Simulation summary

According to DFT-PBE, Cd2Sn2S3Te (Pmmm, #47) has a longest distance from Te to its first shell of neighbours of 3.014 Å. At the BLYP level, LiPd2Sn (Fm-3m, #225) shows a density of states within about 0.2 eV of the Fermi level of 0.420 states/eV per atom, a mean Fermi velocity of 8.375 10⁵ m/s, a shear modulus (Hill average) of 18.25 GPa, a Young's modulus (Hill average) of 51.05 GPa, an elastic constant C11 of 93.24 GPa and an elastic constant C12 of 79.53 GPa.